DFT results

V_N near the Si3N4/GaN(1-100) interface, 3-coordinated site (all Si) in amorphous Si3N4, 5.2 Å away from interface 2 by r2SCAN (remark: one site in one model; one charge is only metastable; the same calculation in HSE06 missed its lab check) -> ε(+1/0) − E_VBM, GaN 3.46 eV, ε(+1/-1) − E_VBM, GaN 3.42 eV, ε(0/-1) − E_VBM, GaN 3.38 eV
an O vacancy with added H near the interface of SiO2 on the polar faces of GaN, 1.4 Å into the amorphous SiO2 from interface 2, the N face, (000-1), of GaN against SiO2 by HISS (remark: one site in one model; the passivant doesn't stay bonded at the defect; a nearby site is lower; a lower state of another sort isn't counted; includes a wider rearrangement of the stack; the same calculation in HSE06 missed its lab check) -> ε(+3/+1) − E_VBM, GaN 2.01 eV